First-principles data

We ran PBE0-D3(BJ)//ωB97X-D3(BJ) on the product complex of the gas-phase ligand exchange Ni(CH2CHCH2)Cp + GeH4 → NiHCp + GeH3CH2CHCH2 (singlet) (remark: not checked against measurements) and found that its enthalpy minus the summed enthalpies of the isolated reactants, all at 298 K is -4.5 kJ mol⁻¹.

When the pre-reaction complex of the gas-phase protonolysis V(N(CH3)2)4 + HCOOH → V(N(CH3)2)3(HCOO) + HN(CH3)2 (doublet) is calculated with PBE0-D3(BJ)//ωB97X-D3(BJ) (remark: not checked against measurements), the enthalpy minus the summed enthalpies of the isolated reactants, all at 298 K is -44.8 kJ mol⁻¹.

We ran PBE0-D3(BJ)//ωB97X-D3(BJ) on the reactant complex of the gas-phase ligand exchange NiCl2 + SiH3N(CH3)2 → Ni(N(CH3)2)Cl + SiH3Cl (triplet) (remark: not checked against measurements) and found that its enthalpy minus the summed enthalpies of the isolated reactants, all at 298 K is -118.1 kJ mol⁻¹.

When an intermediate of the gas-phase ligand exchange Pt(CH3)2(cod) + SiH2I2 → Pt(CH3)(cod)I + SiH2ICH3 (singlet, whose only reacting bonds are the old Pt-C and the new Pt-I; cod: 1,5-cyclooctadiene) is calculated with PBE0-D3(BJ)//ωB97X-D3(BJ) (remark: not checked against measurements), the enthalpy minus the summed enthalpies of the isolated reactants, all at 298 K is -20.9 kJ mol⁻¹.

When the product complex of the gas-phase reaction Al(CH3CH(CH3)O)(CH3)2 + Si(NH2)(OSiH3)3 → Al(CH3CH(CH3)O)(CH3)(NH2) + Si(CH3)(OSiH3)3 (singlet; second reactant: a molecular model of an amino group on oxide; surface modeled: silicon oxynitride) is calculated with r²SCAN-D4//ωB97X-D3(BJ) (remark: not checked against measurements), the enthalpy minus the summed enthalpies of the isolated reactants, all at 298 K is -126.5 kJ mol⁻¹.

We ran r²SCAN-D4//ωB97X-D3(BJ) on the prereaction complex for the ligand exchange Si(OCH3)4(g) + AlCl3(g) → SiCl(OCH3)3(g) + Al(CH3O)Cl2(g) (singlet) (remark: not checked against measurements) and found that its enthalpy minus the summed enthalpies of the isolated reactants, all at 298 K is -132.7 kJ mol⁻¹.

When an intermediate complex in the ligand exchange TaHI4 + AlH3 → TaH2I3 + AlH2I in the gas phase (singlet, with both the old and the new bonds) is calculated with r²SCAN-D4//ωB97X-D3(BJ) (remark: not checked against measurements), the enthalpy minus the summed enthalpies of the isolated reactants, all at 298 K is -120.2 kJ mol⁻¹.

When the reactant complex of the gas-phase protolysis Ti(CH3)Cl3 + H2O2 → Ti(OOH)Cl3 + CH4 (singlet) is calculated with PW6B95-D3(BJ)//ωB97X-D3(BJ) (remark: not checked against measurements), the enthalpy minus the summed enthalpies of the isolated reactants, all at 298 K is -36.6 kJ mol⁻¹.

We ran PW6B95-D3(BJ)//ωB97X-D3(BJ) on the product complex of the gas-phase ligand exchange WH3F3 + BH3 → WH4F2 + BH2F (singlet) (remark: not checked against measurements) and found that its enthalpy minus the summed enthalpies of the isolated reactants, all at 298 K is -112.5 kJ mol⁻¹.

When the reactant complex of the gas-phase abstraction Pt(CH3)2(cod) + Br → Pt(cyclo[CH2CH2CHCHCH2CHCHCH])(CH3)2 + HBr (doublet; cod: 1,5-cyclooctadiene) is calculated with r²SCAN-D4//ωB97X-D3(BJ) (remark: not checked against measurements), the enthalpy minus the summed enthalpies of the isolated reactants, all at 298 K is -116.6 kJ mol⁻¹.

When the prereaction complex for the ligand exchange TaH3I2(g) + BH3(g) → TaH4I(g) + BH2I(g) (singlet) is calculated with r²SCAN-D4//ωB97X-D3(BJ) (remark: not checked against measurements), the enthalpy minus the summed enthalpies of the isolated reactants, all at 298 K is -220.2 kJ mol⁻¹.

When the pre-reaction complex of the gas-phase protonolysis Sc(N(CH3)2)3 + HCOOH → Sc(N(CH3)2)2(HCOO) + HN(CH3)2 (singlet) is calculated with PBE0-D3(BJ)//ωB97X-D3(BJ) (remark: not checked against measurements), the enthalpy minus the summed enthalpies of the isolated reactants, all at 298 K is -58.5 kJ mol⁻¹.

When an intermediate of the gas-phase oxidative addition TaHCp2 + N2H4 → TaH(NH2)2Cp2 (triplet, with both the old and the new bonds) is calculated with r²SCAN-D4//ωB97X-D3(BJ) (remark: not checked against measurements; strong spin-orbit coupling is left out), the enthalpy minus the summed enthalpies of the isolated reactants, all at 298 K is 57.6 kJ mol⁻¹.

When the pre-reactive complex for the protonolysis reaction GaF3 + H2O2 → Ga(OOH)F2 + HF in the gas phase (singlet) is calculated with PW6B95-D3(BJ)//ωB97X-D3(BJ) (remark: not checked against measurements), the enthalpy minus the summed enthalpies of the isolated reactants, all at 298 K is -95.9 kJ mol⁻¹.

We ran PW6B95-D3(BJ)//ωB97X-D3(BJ) on the complex of InF2 with GeH3F produced in the gas-phase abstraction reaction between InF3 and GeH3 (doublet) (remark: not checked against measurements) and found that its enthalpy minus the summed enthalpies of the isolated reactants, all at 298 K is -170.9 kJ mol⁻¹.

We ran PW6B95-D3(BJ)//ωB97X-D3(BJ) on the pre-reactive complex for the protonolysis reaction ScCl3 + HBr → ScBrCl2 + HCl in the gas phase (singlet) (remark: not checked against measurements) and found that its enthalpy minus the summed enthalpies of the isolated reactants, all at 298 K is -54.5 kJ mol⁻¹.

We ran PW6B95-D3(BJ)//ωB97X-D3(BJ) on the pre-reactive complex of the abstraction SiH3N(CH3)2 + Br → SiH3N(CH2)(CH3) + HBr in the gas phase (doublet) (remark: not checked against measurements) and found that its enthalpy minus the summed enthalpies of the isolated reactants, all at 298 K is -61.6 kJ mol⁻¹.

We ran r²SCAN-D4//ωB97X-D3(BJ) on the pre-reactive complex for the protonolysis reaction Nb(CH3O)Cl4 + CH3OH → Nb(CH3O)2Cl3 + HCl in the gas phase (singlet) (remark: not checked against measurements) and found that its enthalpy minus the summed enthalpies of the isolated reactants, all at 298 K is -79.3 kJ mol⁻¹.

When the complex of TiF3 with GeH3F produced in the gas-phase abstraction reaction between TiF4 and GeH3 (doublet) is calculated with ωB97M-V//ωB97X-D3(BJ) (remark: not checked against measurements), the enthalpy minus the summed enthalpies of the isolated reactants, all at 298 K is -65.8 kJ mol⁻¹.

We ran r²SCAN-D4//ωB97X-D3(BJ) on the prereaction complex for the ligand exchange TiH2Cl2(g) + AlH3(g) → TiH3Cl(g) + AlH2Cl(g) (singlet) (remark: not checked against measurements) and found that its enthalpy minus the summed enthalpies of the isolated reactants, all at 298 K is -168.3 kJ mol⁻¹.

We ran ωB97M-V//ωB97X-D3(BJ) on the prereaction complex for the ligand exchange TaH(CH3O)4(g) + AlH3(g) → TaH2(CH3O)3(g) + AlH2(CH3O)(g) (singlet) (remark: not checked against measurements) and found that its enthalpy minus the summed enthalpies of the isolated reactants, all at 298 K is -129.1 kJ mol⁻¹.

When the prereaction complex for the ligand exchange ZrH3Cl(g) + AlH3(g) → ZrH4(g) + AlH2Cl(g) (singlet) is calculated with ωB97M-V//ωB97X-D3(BJ) (remark: not checked against measurements), the enthalpy minus the summed enthalpies of the isolated reactants, all at 298 K is -183.9 kJ mol⁻¹.

When the reactant complex of the gas-phase protolysis RuF5 + H2O2 → Ru(OOH)F4 + HF (quartet) is calculated with r²SCAN-D4//ωB97X-D3(BJ) (remark: not checked against measurements), the enthalpy minus the summed enthalpies of the isolated reactants, all at 298 K is -15.4 kJ mol⁻¹.

We ran r²SCAN-D4//ωB97X-D3(BJ) on an intermediate of the gas-phase ligand exchange MoHF5 + BH3 → MoH2F4 + BH2F (singlet, with both the old and the new bonds, off the path) (remark: not checked against measurements) and found that its enthalpy minus the summed enthalpies of the isolated reactants, all at 298 K is -79.8 kJ mol⁻¹.

When the product complex of the gas-phase abstraction MoH2(EtCp)2 + OH → MoH2(cyclo[C(CHCH3)CHCHCHCH])(EtCp) + H2O (doublet) is calculated with PW6B95-D3(BJ)//ωB97X-D3(BJ) (remark: not checked against measurements), the enthalpy minus the summed enthalpies of the isolated reactants, all at 298 K is -144.8 kJ mol⁻¹.

When the prereaction complex for the ligand exchange WH3Cl2(g) + BH3(g) → WH4Cl(g) + BH2Cl(g) (doublet) is calculated with PBE0-D3(BJ)//ωB97X-D3(BJ) (remark: not checked against measurements; a structure keeps a stray imaginary mode; strong spin-orbit coupling is left out), the enthalpy minus the summed enthalpies of the isolated reactants, all at 298 K is -164.7 kJ mol⁻¹.

When the precursor complex for the gas-phase SiHCl3 + GeH2 → GeH3SiCl3 insertion (singlet) is calculated with PBE0-D3(BJ)//ωB97X-D3(BJ) (remark: not checked against measurements), the enthalpy minus the summed enthalpies of the isolated reactants, all at 298 K is -33.4 kJ mol⁻¹.

When the reactant complex of the gas-phase protolysis Ta(CH3)3Cl2 + CH3CH2OH → Ta(CH3CH2O)(CH3)3Cl + HCl (singlet) is calculated with PBE0-D3(BJ)//ωB97X-D3(BJ) (remark: not checked against measurements), the enthalpy minus the summed enthalpies of the isolated reactants, all at 298 K is -27.7 kJ mol⁻¹.

We ran ωB97M-V//ωB97X-D3(BJ) on the product complex (PC) for the silylation Rh(CH2CHCH2)3(g) + Si2Cl6(g) → Rh(CH2CHCH2)2(SiCl3)(g) + SiCl3CH2CHCH2(g) (singlet) (remark: not checked against measurements) and found that its enthalpy minus the summed enthalpies of the isolated reactants, all at 298 K is -157.6 kJ mol⁻¹.

We ran PW6B95-D3(BJ)//ωB97X-D3(BJ) on the pre-reactive complex for the oxidative addition reaction CoCl2 + CH3CH2I → Co(C2H5)Cl2I in the gas phase (quartet) (remark: not checked against measurements) and found that its enthalpy minus the summed enthalpies of the isolated reactants, all at 298 K is -67.0 kJ mol⁻¹.

When the product complex of the gas-phase reaction CoCp(CO)2 + SiF(OSiH3)3 → CoF(CO)2 + Si(OSiH3)3(cyclo[CHCHCHCHCH]) (singlet; second reactant: a molecular model of a fluoride; surface modeled: silica) is calculated with r²SCAN-D4//ωB97X-D3(BJ) (remark: not checked against measurements), the enthalpy minus the summed enthalpies of the isolated reactants, all at 298 K is 171.9 kJ mol⁻¹.

We ran PBE0-D3(BJ)//ωB97X-D3(BJ) on the pre-reactive complex for the oxidative addition reaction CoCl2 + CH3OH → CoH(CH3O)Cl2 in the gas phase (quartet) (remark: not checked against measurements) and found that its enthalpy minus the summed enthalpies of the isolated reactants, all at 298 K is -87.8 kJ mol⁻¹.